Calculated properties

## Ag2SnTe4Zn in I-4, CB electrons
r2SCAN + SOC results
remark: The undoped crystal's own electrons and holes change the coefficient by 10 μV/K or more up to 10¹⁸ per cm³ at 600 K and up to 10¹⁹ at 900 K, and the second set's often at heavier doping and lower temperature too. Those values hang on the gap, and on giving electrons and holes the same relaxation time. r2SCAN usually makes a gap too narrow. HSE06 gives these bands a gap of 0.69 eV
S at carrier concentration 1e+18 cm⁻³ and T = 900 K: -100 μV/K
S at carrier concentration 1e+19 cm⁻³ and T = 900 K: -231 μV/K
S at carrier concentration 1e+20 cm⁻³ and T = 900 K: -172 μV/K
S at carrier concentration 1e+21 cm⁻³ and T = 900 K: -71 μV/K

## BiF5 in I4/m
r2SCAN+rVV10 results
298 K rms displacement ⟨u_c²⟩^(1/2) of bismuth atoms: 0.081 Å
u_rms of Bi perpendicular to c at 298 K: 0.120 Å
298 K rms displacement ⟨u_c²⟩^(1/2) of fluorine atoms: 0.147 Å
u_rms of F perpendicular to c at 298 K: 0.155 Å

## TeZn in P6_3mc
r2SCAN+rVV10 results
mean onsite force constant of the zinc atoms: 90 N/m
mean onsite force constant of the tellurium atoms: 125 N/m

## tetragonal GdNbO4
r2SCAN and HSE06 results
frequency of the strongest IR mode: 642 cm-1
intensity of the strongest IR band: 3190 km/mol
total IR intensity: 6434 km/mol
max. polar LO freq.: 840 cm-1

## A-type O3Y2, holes
HSE06 + SOC results
S at carrier concentration 1e+18 cm⁻³ and T = 900 K: 782 μV/K
S at carrier concentration 1e+19 cm⁻³ and T = 900 K: 584 μV/K
S at carrier concentration 1e+20 cm⁻³ and T = 900 K: 391 μV/K
S at carrier concentration 1e+21 cm⁻³ and T = 900 K: 223 μV/K

## CuAu-ordered CuInS2 in P-4m2
r²SCAN results
mean onsite force constant of the copper atoms: 55 N/m
mean onsite force constant of the indium atoms: 154 N/m
mean onsite force constant of the sulfur atoms: 142 N/m

## H4Na2O7Te2 in P-1, holes
r2SCAN + SOC results
maximum PF/τ at 300 K: 9.4 ×10¹⁰ W/(m K² s)
maximum PF/τ at 600 K: 11 ×10¹⁰ W/(m K² s)
maximum PF/τ at 900 K: 13 ×10¹⁰ W/(m K² s)

## B5Ba2LiO10 in P2_1/m, CB electrons
r2SCAN + SOC results
S at carrier concentration 1e+18 cm⁻³ and T = 600 K: -570 μV/K
S at carrier concentration 1e+19 cm⁻³ and T = 600 K: -373 μV/K
S at carrier concentration 1e+20 cm⁻³ and T = 600 K: -192 μV/K
S at carrier concentration 1e+21 cm⁻³ and T = 600 K: -78 μV/K

## Pt5Sr in P6/mmm
r²SCAN results
high-energy cut-off of the phonon spectrum: 29 meV

## CGaV3 in Cmcm
r²SCAN results
vibrational contribution to the free energy at 50 K: 59 meV/atom
vibrational contribution to the free energy at 100 K: 57 meV/atom
vibrational contribution to the free energy at 200 K: 48 meV/atom
vibrational contribution to the free energy at 298 K: 30 meV/atom
vibrational contribution to the free energy at 600 K: -63 meV/atom
vibrational contribution to the free energy at 1000 K: -243 meV/atom

## CdCu2SSe3Sn in Cm, holes
r2SCAN + SOC results
remark: The undoped crystal's own electrons and holes change the coefficient by 10 μV/K or more up to 10¹⁹ per cm³ at 300 K, up to 10²⁰ at 600 K and up to 10²⁰ at 900 K, and the second set's often at heavier doping and lower temperature too. Those values, of which some even have their sign reversed, hang on the gap, and on giving electrons and holes the same relaxation time. r2SCAN usually makes a gap too narrow. HSE06 gives these bands a gap of 0.71 eV
maximum PF/τ at 300 K: 14 ×10¹⁰ W/(m K² s)
maximum PF/τ at 600 K: 40 ×10¹⁰ W/(m K² s)
maximum PF/τ at 900 K: 64 ×10¹⁰ W/(m K² s)

## La3NiInS7 in P63
r²SCAN results
rms atomic displacement of lanthanum per Cartesian direction at 298 K: 0.098 Å
rms atomic displacement of nickel per Cartesian direction at 298 K: 0.101 Å
rms atomic displacement of indium per Cartesian direction at 298 K: 0.104 Å
rms atomic displacement of sulfur per Cartesian direction at 298 K: 0.101 Å